Computed values

Within HSE06 on r2SCAN geometries, an O atom (bonded to 2 Ga and 1 Zn; 2.48 Å from the defect) at interstitial H (charge -1; as a hydroxyl; nearest metals Ga at 2.3 Å, In at 2.4 Å, Ga at 2.4 Å, Ga at 2.6 Å and In at 3.0 Å) in glassy InGaZnO4 (remark: such values missed their lab check; a learned potential made the glass; metals trap two of the electrons, and in HSE06 such forms are almost never as stable as charge +1; includes a lasting rearrangement of the glass; the sign means little, as η is near 1) is found to have a ¹⁷O quadrupole coupling C_Q (eQV_zz/h) of -4.14 MHz.